Calculated properties

InAl3N2As2 in P3m1, at 5 GPa
functional: HISS
density of states within about 0.2 eV of the Fermi level: 0.020 states/eV per atom

BiCa2Sn in P4/mmm
functional: BEEF-vdW
volume: 30.7 Å³/atom

CaRuSi2 in P4/mmm
functional: r2SCAN
volume: 16.3 Å³/atom

P-AlCTi3
functional: PET-OMat-S (machine-learned potential)
remark: without LO-TO splitting
highest zone-center phonon: 698 cm-1

FePPt in P4/nmm
functional: PBEsol
formation energy: -0.51 eV/atom

Zr2MoS6 in C2/m
functional: r2SCAN+rVV10
density: 4.029 g/cm³
lattice constant a: 13.11 Å
lattice constant b: 3.629 Å
lattice constant c: 8.460 Å
β of the conventional cell: 105.4 °

Al3CaFe2 in P4/mmm, applied [110]–[001] shear of +3.38%
functional: HSE06
magnetic moment: 0.85 μB/atom

Mo2NbSi8W in P4/mmm
functional: HISS
calculated band gap: 0.00 eV

Pb5ZnSe2Te4 in P3m1
functional: vdW-DF-C09
volume: 38.4 Å³/atom

Sc2Se2Te in Immm
functional: WC
calculated band gap: 0.35 eV

As3Cs2K2Mg4Sb in I4mm, -1.5% biaxial strain parallel to (001)
functional: PBEsol+D3(BJ)
volume: 27.7 Å³/atom

ScPdP in P-62m
functional: HISS
calculated band gap: 0.00 eV